First-principles data

According to r2SCAN, Ni3SnAs (space group Pnma, #62) has a bulk modulus of 145 GPa.
According to r²SCAN+rVV10, CuInTiS3 (space group Cmcm, #63) has a volume of 18.7 Å³ per atom.
According to r2SCAN, SrCa2O3 (space group Fddd, #70) has a volume of 14.9 Å³ per atom.
At the r2SCAN level, TaO(AsO4) (space group C2/c, #15) shows a volume of 13.6 Å³ per atom.
According to r2SCAN, RaH2 (space group Fm-3m, #225) has a net magnetic moment of 0.00 μB per atom.
According to r2SCAN, YCuO3 (space group Pbcm, #57) (no spin) has a density of 5.52 g/cm³ and a cohesive energy of 5.61 eV/atom.
At the the study of a defect (r²SCAN+rVV10, against HSE06's band edges) level, interstitial H in CuHgZnAlTe4 (space group Pc, #7) shows a defect's formation energy in mid-gap, under the growth that favours it of 1.72 eV.
At the r²SCAN+rVV10 level, AuAl2Te4 (space group P-3m1, #164) shows a volume of 30.4 Å³ per atom.
At the r²SCAN+U level, Ni11O12 (space group C2, #5) shows a formation energy of -1.14 eV per atom.
According to r2SCAN, Mg2AuInS4 (space group Pmn21, #31) has a formation energy of -1.03 eV per atom.
According to r²SCAN+rVV10, Li2HgS2 (space group Pna21, #33) has a net magnetic moment of 0.00 μB per atom.
At the r2SCAN level, the neutral Ru vacancy in Ta3Ru8Sn5 (space group Cmmm, #65) shows a change of the net moment by a vacancy of 0.00 μB.
At the r²SCAN+rVV10 level, MgGa2I8 (space group C2/m, #12) shows a bulk modulus of 10 GPa.
At the r²SCAN+rVV10 level, the (001) surface of Ta6Ni30Cu6TlTe6 (space group Cmmm) (no spin) shows a work function of 3.49 eV.
At the r2SCAN level, CaGe (space group Cmcm, #63) shows a density of 3.80 g/cm³, an energy above competing phases of -48 meV/atom, a cohesive energy of 3.74 eV/atom and a states at Fermi level of 0.34 per eV per atom.
According to r²SCAN+rVV10, BaGa4Se7 (BGSe) (space group Pc, #7) has a hole mass in the lightest direction of 0.41 mₑ, a hole mass in the heaviest direction of 3.48 mₑ, a distance from the holes' edge to the other spin's of 0.00 eV and a holes' distance to the next band at their edge of 0.15 eV.